{"compound": "a-La2O3/a-SiO2 interface with a nearby oxygen vacancy", "system": "2.4 Å into the amorphous La2O3 from interface 1, total charge +1, reaction: H in the O vacancy → the vacancy + H on a nearby anion", "method": "r²SCAN", "remark": "one path at one site in one model; may include a change elsewhere in the stack; a lower spin state wasn't relaxed; not checked against measurements", "forward activation energy [eV]": 2.38, "reverse activation energy [eV]": 0.64, "ΔE_rxn [eV]": 1.74}
{"compound": "monoclinic InGaZnO4", "space_group": "P2/m", "system": "nitrogen–silicon defect pair (N_O–Si_Ga), row-type Ga/Zn order, net charge 0, at the O position 1.90 Å from 2 Ga and between 1.99 and 2.34 Å from 2 Zn", "method": "r²SCAN", "average partial charge from Bader analysis of 2 oxygen atoms 2.1 Å away from the defect center [e]": -1.50, "Bader charge on a single O atom at 2.2 Å from the defect centre [e]": -1.49, "Bader charge on a single Ga atom at 2.5 Å from the defect centre [e]": 1.86, "Bader charge on a single Zn atom at 2.5 Å from the defect centre [e]": 1.28, "Bader charge on a single Zn atom at 2.6 Å from the defect centre [e]": 1.32, "Bader charge on a single O atom at 2.8 Å from the defect centre [e]": -1.30}
{"compound": "N2O adsorbed on the clean TiN(100) surface", "system": "adsorbed as the whole molecule, 0.86 per square nanometre", "method": "rev-vdW-DF2", "remark": "the same calculation in r2SCAN+rVV10 missed its lab check; at best metastable, as a reacted form is lower in r2SCAN+rVV10", "adsorption energy E_ads (negative = exothermic) [eV]": -0.92}
{"compound": "non-crystalline In–Ga–Zn oxide with [In]:[Ga]:[Zn] = 5:1:6", "system": "O atom (bonded to 2 In and 2 Zn at 1.88 to 2.20 Å), pristine structure from quench run 1", "method": "HSE06 on r2SCAN geometries", "remark": "such values missed their lab check; a learned potential made the glass; the sign means little, as η is near 1", "C_Q(¹⁷O) [MHz]": 2.04}
{"compound": "amorphous In-Ga-Zn oxide (In:Ga:Zn = 2:1:1)", "system": "O atom (bonded to 2 In and 1 Ga; to 3 In and 1 Ga without the defect; 2.22 Å from the defect) at an O vacancy (charge +2; the missing O was bonded to 2 In and 1 Ga; nearest metals In at 2.2 Å, Ga at 2.7 Å, Zn at 2.7 Å, In at 2.7 Å and Zn at 3.0 Å)", "method": "LAK on r2SCAN geometries", "remark": "such values missed their lab check; a learned potential made the glass", "C_Q(¹⁷O) [MHz]": -3.86}
{"compound": "missing O atom with 2 H atoms added, near the boundary of amorphous HfO2 on amorphous InGaZn4O7", "system": "1.8 Å from interface 1 on the amorphous HfO2 side", "method": "r²SCAN", "remark": "one site in one model; the defect moves or rebonds away from this site; a lower structure may be missing; not checked against measurements", "binding energy against dissociation into 2 free H atoms (positive = bound), with charge +2 conserved [eV]": 4.01}
{"compound": "clean CoSi2(111) with the surface stacking sequence Si/Co/Si", "system": "surface Co atom (bonded to 7 Si, and to Si of the adsorbate; 0.4 Å below the adsorbate-free surface's top heavy atom) beside reacted SiCl4 (split into Cl2Si (on Co) and 2 × Cl (on Co and Si)), coverage = 0.91/nm2", "method": "PBEsol ΔSCF on r2SCAN+rVV10 geometries", "remark": "its lab check passed, but had no case like this; other products may be lower", "Co 2p3/2 chemical shift referenced to the substrate's own Co 2p3/2 line [eV]": 0.38}
{"compound": "CH3C(C)CHC* + O* → CH2C(C)CHC* + OH* on Ru(0001)", "method": "RPBE//rev-vdW-DF2", "remark": "not checked against measurements", "ΔE_rxn (species adsorbed separately) [eV]": 0.83}
{"compound": "gas-phase dissociative ionization e⁻ + Ta(NtBu)H → TaH + NtBu⁺ (rearranged) + 2 e⁻", "method": "r2SCAN-D4//ωB97X-D3(BJ)", "remark": "not checked against measurements; a ground state's spin is unsure; lacks the spin-orbit correction", "minimum energy thermochemically required for the reaction at 0 K [eV]": 12.09}
{"compound": "SiO2/4H-SiC structure (polar faces) after nitridation", "system": "Si atom (bonded to 3 C at 1.89 to 1.90 Å and 1 Si at 2.45 Å; 1.5 Å from the defect's centre; 0.7 Å into the 4H-SiC from the interface at the Si face (0001) of 4H-SiC) at an O vacancy (charge 0; 0.9 Å into the amorphous SiO2 from the interface at the Si face (0001) of 4H-SiC) in a stack", "method": "PBEsol ΔSCF on HSE06 geometries", "remark": "atoms' shifts narrowly missed their lab check; one small model of the interface; the frozen core made Si's shifts 12% too large in test molecules", "Si 2p XPS peak shift toward higher binding energy relative to the mean line inside defect-free 4H-SiC [eV]": -0.22, "Si 2p binding energy shift due to initial-state effects, relative to the line averaged over the 4H-SiC interior before the defect is introduced [eV]": -0.17, "Si 2p final-state shift with respect to the mean line in the interior of pristine 4H-SiC [eV]": -0.05}
{"compound": "O vacancy with added 2 H near the interface of amorphous Al2O3 on β-Ga2O3(-201)", "system": "1.1 Å into the β-Ga2O3 from interface 1", "method": "HSE", "remark": "one site in one model; a metastable level; the passivant doesn't stay bonded at the defect; includes a wider rearrangement of the stack; this method missed its lab check", "ε(+4/+3) − E_VBM(β-Ga2O3) [eV]": 2.74, "ε(+3/+2) − E_VBM(β-Ga2O3) [eV]": 2.37}
{"compound": "the gas-phase reaction Si(OCH3)3(CH2CH2CH3) + SiF(OSiH3)3 → SiF(OCH3)2(CH2CH2CH3) + Si(OCH3)(OSiH3)3", "system": "second reactant: a molecular model of a fluoride; surface modeled: silica", "method": "ωB97M-V//ωB97X-D3(BJ)", "Eckart tunneling correction factor for the highest transition state at 100 °C": 1, "Eckart tunneling correction factor for the highest transition state at 200 °C": 1, "Eckart tunneling correction factor for the highest transition state at 300 °C": 1, "Eckart tunneling correction factor for the highest transition state at 400 °C": 1}
{"compound": "hydroxylated monoclinic HfO2(001) slab carrying 7.6 bridging OH groups per square nanometer", "system": "band of the bend of OH bonded to three Hf (mixed with the bend of OH bonded to two Hf; the higher in wavenumber of 2 such; one mode per cell) at the reacting site after the step O-H* + HfCl4 → O-HfCl3* + HCl, cell covering 1.1 square nanometres", "method": "r2SCAN+rVV10", "remark": "such values missed their lab check in r2SCAN+rVV10; the product may have lower forms", "wave number (harmonic) [cm⁻¹]": 784}
{"compound": "gaseous ZrCp(NH2)⁻", "system": "doublet, anion of: amido(cyclopentadienyl)zirconium", "method": "ωB97M-V//ωB97X-D3(BJ)", "remark": "a ground state's spin is unsure", "E_el(quartet) − E_el(doublet) [eV]": 0.19}
{"compound": "rock-salt Al0.83Sc0.17N doped with 8.33 at.% Gd (cation basis)", "system": "relaxed lattice parameters and positions (zero stress), one Al36Sc8Gd4N48 SQS, no configurational averaging", "method": "HSE06 on r2SCAN+rVV10 geometries", "remark": "the same calculation in r2SCAN+rVV10 missed its lab check", "total energy relative to the wurtzite structure [meV per formula unit]": 270.3}
{"compound": "rutile SnO2", "space_group": "P42/mnm", "system": "substitutional germanium impurity at the tin site (Ge_Sn), uncharged defects at 1E20/cm3, mean over crystal directions", "method": "r2SCAN + T-matrix and Boltzmann transport", "remark": "this method missed its lab check", "κ_ph at T = 200 K [W/mK]": 68.5, "κ_ph at T = 400 K [W/mK]": 30.8, "κ_ph at T = 600 K [W/mK]": 19.8}